1. clean Cu(111), surface Cu atom (bonded to 9 Cu, and to Hf of the adsorbate; 0.3 Å below the adsorbate-free surface's top heavy atom) beside intact adsorbed HfBr4, at a coverage of 1.14/nm²: PBEsol ΔSCF on r2SCAN+rVV10 geometries (remark: its lab check passed, but had no case like this) copper 2p3/2 electron binding energy below the Fermi level after calibration against a single experimental peak 933.34 eV, copper 2p3/2 core-electron binding energy shift (ΔCEBE) from the same level in the substrate 0.53 eV